First-principles data

Compound & System & Theory & Remark & Transition level above valence band of orthorhombic Hf0.5Zr0.5O2 (+6/+4) [eV] \\
\hline
O vacancy with 2 N in place of 2 O beside it near the interface of orthorhombic Hf0.5Zr0.5O2(100) on amorphous SiO2 & at a depth of 0.7 Å in orthorhombic Hf$_{0.5}$Zr$_{0.5}$O$_2$, measured from interface 1 & TASK & one site in one model; involves a charge at which two N have bonded as N2 or its anion; the defect moves or rebonds away from this site; includes a wider rearrangement of the stack; its depth differs with its charge; the same calculation in HSE06 missed its lab check & 1.48 \\